Sr2Fe2OS2F2 (I4/mmm); r²SCAN; ratio of bulk modulus to shear modulus: 1.83; longitudinal sound velocity: 5.47 km s⁻¹; transverse sound velocity: 3.08 km s⁻¹; average sound velocity: 3.42 km s⁻¹; characteristic Debye temperature Θ: 403 K; amorphous limit of the lattice thermal conductivity: 1.0 W/mK
As1 Ba1 Co2 P1 (I4mm); r²SCAN; Co atomic magnetic moment μ(Co): 0.59 Bohr magnetons
Ca1 Ga1 Zn1 (C2/m); r²SCAN; ε′(633 nm): -0.51; imaginary part of the relative permittivity at 633 nm: 25
Cr1 O12 Pu3 Tl2 (C2/m); r2SCAN+U; occupation n_6d per Pu atom: 1.6; normalized first moment of the occupied Pu 6d projected density of states about the VBM: -4.18 eV; occupation n_5f per Pu atom: 4.8; normalized first moment of the occupied Pu 5f projected density of states about the VBM: -2.20 eV; occupation n_2p per O atom: 4.5; normalized first moment of the occupied O 2p projected density of states about the VBM: -3.05 eV
Cu4 Mg1 Si3 Sr2 (P$\bar{4}$m2); r²SCAN; average volume of strontium atoms by Bader partitioning: 17.7 Å3; average volume of magnesium atoms by Bader partitioning: 6.9 Å3; average volume of copper atoms by Bader partitioning: 18.3 Å3; average volume of silicon atoms by Bader partitioning: 21.7 Å3
Rb2Li2PuSe4 (C2/m); r2SCAN+rVV10; average electron effective mass: 6.60 m₀
S1 Sb3 Ti5 (P6$_{3}$/mcm); r²SCAN; density of states at the Fermi level with spin-orbit coupling: 0.65 per eV per atom
C$_{16}$H$_{18}$N$_{2}$O (P$\bar{1}$); r2SCAN + spin-orbit coupling; spin-orbit-induced spin splitting in the valence band: 0.00 meV; valence-band spin-splitting strength α$_{v}$: 0.00 eV Å; conduction-band spin splitting: 0.00 meV; k-linear conduction-band spin-splitting coefficient: 0.00 eV Å
Au1 Cu1 V1 (P4/nmm); r²SCAN; DOS at E$_{F}$: 0.52 per eV per atom
Ni1 O1 Po1 Sn1 (P4/nmm); r2SCAN+rVV10; magnetization M: 0.00 μB/atom
Ga2 La1 Mg6 (P4/mmm); r²SCAN; occupation n_5d per La atom: 2.3; centre of gravity of the occupied La 5d states with respect to the Fermi energy: -1.75 eV; occupation n_4f per La atom: 0.1; centre of gravity of the occupied La 4f states with respect to the Fermi energy: -1.17 eV; occupation n_4s per Ga atom: 1.3; centre of gravity of the occupied Ga 4s states with respect to the Fermi energy: -6.33 eV
ZrMn4Pt15 (P4/mmm); r²SCAN; Fermi-level DOS projected onto Zr 4d orbitals (per eV per Zr atom): 0.31; Fermi-level DOS projected onto Mn 3d orbitals (per eV per Mn atom): 0.19; Fermi-level DOS projected onto Pt 5d orbitals (per eV per Pt atom): 0.75